Calculated properties

Formula; Symmetry; System; Theory; Remark; Result
MnFe3Al2; P-3m1, No. 164; -; DFT-PBEsol; doubtful; volume per atom 11 Å³/atom
Mg2MnWO6; P2_1/c, No. 14; FM; PBEsol+SOC; -; "highest spin magnetic moment among all atomic sites 4.287 μ_B; highest atom-resolved orbital moment mL in absolute value 0.029 μ_B"
BaTiV2O8; P-3m1, No. 164; -; CHGNet 0.3.0 (machine-learned potential); -; bulk modulus B 52 GPa
LaZr2Pb; Cmcm, No. 63; lattice parameters set to LaZr2Sn values; DFT-PBEsol; -; bulk modulus B 70 GPa
C15 ZrMo2; -; -; LAK; -; electronic DOS in a window of about ±0.2 eV centered on the Fermi energy 0.508 states/eV per atom
AgSmS2; R-3m, No. 166; -; SCAN+rVV10; -; ΔHf -1.4 eV atom⁻¹
TiSi4C5; R3m, No. 160; +2% axial strain in the [1-100] direction; GFN1-xTB (tight binding); -; electron effective mass 1.43 m0
Ni2Ru3; Immm; -; DFT-PBEsol; without LO-TO splitting; ω_max(Γ) 248 cm^-1